Computed values

Within MACE-MPA-0 (machine-learned potential), Sr2ZnO3 (Pnma) (+2% biaxial strain in the (100) plane) is found to have a strain energy of 4.595 meV/atom and a direction-averaged in-plane stress σ<sub>ip</sub> (positive for tension) of 2.292 GPa.

ordered Ga<sub>0.6</sub>In<sub>0.4</sub>Bi (I-4m2) (+1.6% biaxial strain in the (100) plane) was studied in PET-OMat-S (machine-learned potential), where its strain energy equals 3.368 meV/atom and its direction-averaged in-plane stress σ<sub>ip</sub> (positive for tension) equals 0.911 GPa.

Ba<sub>2</sub>Er<sub>2</sub>O<sub>5</sub> (C2/m) (+1.5% biaxial strain in the (010) plane) was studied in PET-OMat-S+D3(BJ) (machine-learned potential), where its strain energy equals 2.843 meV/atom and its direction-averaged in-plane stress σ<sub>ip</sub> (positive for tension) equals 1.709 GPa.

ordered AlP<sub>0.6</sub>Sb<sub>0.4</sub> (R3m) (-4.5% biaxial strain in the (10-10) plane, other dimensions held) was studied in r2SCAN+D3(BJ), where its strain energy equals 59.03 meV/atom and its direction-averaged in-plane stress σ<sub>ip</sub> (positive for tension) equals -9.561 GPa.

Within LDA, MgZn<sub>4</sub>SeTe<sub>4</sub> (Imm2) (-2.4% uniaxial strain along [001]) is found to have a strain energy of 2.015 meV/atom and a uniaxial stress σ (positive in tension) of -0.950 GPa.

Within LDA, Zr<sub>2</sub>SnS<sub>2</sub>Se<sub>4</sub> (P3m1) (+2.4% uniaxial strain along [11-20]) is found to have a strain energy of 4.429 meV/atom and a uniaxial stress σ (positive in tension) of 2.556 GPa.

Ta<sub>2</sub>Se<sub>3</sub> (P2<sub>1</sub>/m) (+1.2% biaxial strain in the (100) plane) was studied in MACE-MPA-0 (machine-learned potential), where its strain energy equals 2.722 meV/atom and its direction-averaged in-plane stress σ<sub>ip</sub> (positive for tension) equals 1.750 GPa.

Cd<sub>2</sub>Zn<sub>3</sub>Se<sub>3</sub>Te<sub>2</sub> (R3m) (-1% biaxial strain in the (11-20) plane) was studied in PBEsol, where its strain energy equals 1.512 meV/atom and its direction-averaged in-plane stress σ<sub>ip</sub> (positive for tension) equals -0.912 GPa.

Within MEAM (force field), alpha-Ti (P63/mmc) (+1.8% shear strain between [0001] and [11-20]) is found to have a strain energy of 0.750 meV/atom and a stress in shear of 0.756 GPa.

Sc<sub>3</sub>In<sub>2</sub>GaN<sub>6</sub> (P3m1) (+1.12% shear strain between [1-100] and [0001]) was studied in r2SCAN, where its strain energy equals 0.304 meV/atom and its stress in shear equals 0.608 GPa.

Within LDA, K4SeSO6 (No. 156) (under biaxial strain of -3% in the (0001) plane) is found to have a strain energy of 7.440 meV/atom and a direction-averaged in-plane stress σ<sub>ip</sub> (positive for tension) of -2.370 GPa.

SnSi<sub>5</sub> (Imm2) (-3% uniaxial strain along [001]) was studied in r2SCAN, where its strain energy equals 7.063 meV/atom and its uniaxial stress σ (positive in tension) equals -3.305 GPa.